r2SCAN+rVV10 predicts that Au2O3(100) on top of YOF(0001) has an ideal work of separation of 0.39 J m⁻², a d_min (film–substrate) of 2.58 Å and an interface dipole barrier of 0.23 eV.